DFT results

- CaSrCl₂Br₂ (P-1): SevenNet-0 (machine-learned potential) mean atomic volume 32 Å^3/atom
- half-Heusler BiCoHf: LDA mean atomic volume 18 Å^3/atom
- Ti₂CCl₂ MXene: TM calculated bandgap 0.0 eV
- RbCsAs₂F₈ (C2): GGA-PBEsol CBM effective mass 1.60 m₀
- Nb₅W (C2/m), using the WMo₅ cell parameters: HSE12s calculated bandgap 0.0 eV
- Co₂BaF₆ (P-31m), +2.4% [11-20] uniaxial strain: LDA+U net magnetic moment μ 0.7 μB/atom
- Zr2SSeTe2 (P3m1): r2SCAN+D3(BJ) (remark: doubtful) unit-cell parameter c 25.66 Å
- IrCd2 (Fm-3m): N12-SX mean atomic volume 21 Å^3/atom
- Au₄SrP₂ (R-3m): GGA-PBEsol compression modulus 89 GPa
- HfZrGeS₆ (P3m1): revM06 calculated smallest direct gap 3.486 eV
- InAgAu₄ (C2/m), -1.6% [001] uniaxial strain: SCAN calculated bandgap 0.0 eV
- HgLiKS₂ (I-4m2): GGA-PBEsol formation enthalpy -0.9 eV atom⁻¹
- Rb₆OPo₂ (P-3m1): r²SCAN D_calc 4.452 g/cm³, average nearest-neighbor distance 2.987 Å, lattice parameter a 7.985 Å, unit-cell parameter c 6.394 Å, average first-shell bond length around the Rb site 2.739 Å
- AuNi5Sn2 (I4/mmm): HSE calculated bandgap 0.0 eV
- SnGe₅Se₅Te (P3m1), pressurized to 0.5 GPa: LDA+SOC (remark: doubtful: the gap is so narrow that the bands may be crossed or inverted) calculated bandgap 0.1 eV
- ZnMg₃Si₄As₈ (P1): PET-MAD-S 1.6 (machine-learned potential) compression modulus 62 GPa
- ruthenium tetraphosphide (C222₁): LDA+U VRH shear modulus G 113.5 GPa, VRH Young's modulus 278.3 GPa, Poisson's ratio (Voigt–Reuss–Hill average) 0.226, polycrystalline longitudinal elastic wave velocity v_l 8.060 km/s, transverse acoustic velocity v_T in polycrystalline form 4.793 km/s
- Ni₂IrY₃ (P4/mmm): r²SCAN D_calc 8.214 g/cm³, average nearest-neighbor distance 2.927 Å, lattice parameter a 3.367 Å, unit-cell parameter c 10.28 Å, mean bond length between the Ir site and its 8 nearest neighbours 2.945 Å
- Ta₂CO (P3m1), using the Ta₂CN cell parameters: GGA-PBEsol ρ(300 K) 66 micro-ohm cm
- BaMgGa (P4/nmm): AM05 calculated bandgap 0.0 eV
- YLaH₄ (P4/nmm), periodic 2/2 multilayer: r2SCAN+SOC mean atomic volume 13 Å^3/atom
- CdPbSTe (P3m1): GGA-PBEsol (remark: doubtful) mean clamped-ion dielectric constant 8.916, long-wavelength index of refraction (isotropic average) 2.986
- RuMoNbC (P-6m2): SCAN+rVV10 mean atomic volume 13 Å^3/atom
- Ge₂Si (I-4m2): r²SCAN calculated bandgap 0.7 eV